Relaxed structures from a DFT study of the gas-phase ligand exchange PtH(MeCp)(CH3)2 + BH3 → PtH2(MeCp)(CH3) + BH2CH3

They can include metastable forms and fragments. Learned potentials proposed many of the starting structures.

The reactants' complex (1 B, 8 C, 17 H and 1 Pt atoms, singlet), relaxed in ωB97X-D3(BJ):
27
pbc="F F F"
Pt 0.386 0.386 -0.135
C -1.393 1.234 -0.723
H -2.123 0.422 -0.853
H -1.744 1.936 0.048
H -1.286 1.763 -1.678
C 1.068 2.332 -0.156
H 0.688 2.851 0.737
H 0.736 2.876 -1.049
H 2.167 2.325 -0.134
C -2.021 -1.482 1.306
H -2.361 -1.912 0.353
H -2.604 -0.57 1.503
H -2.24 -2.206 2.107
C -0.553 -1.185 1.262
C 0.131 -0.161 2.014
H -0.327 0.5 2.749
C 1.539 -0.271 1.73
H 2.323 0.358 2.152
C 1.714 -1.276 0.755
H 2.655 -1.579 0.298
C 0.415 -1.838 0.461
H 0.214 -2.626 -0.263
H 0.829 0.598 -1.668
B 0.464 -0.533 -2.551
H 0.578 0.333 -3.392
H -0.647 -0.982 -2.427
H 1.392 -1.296 -2.447
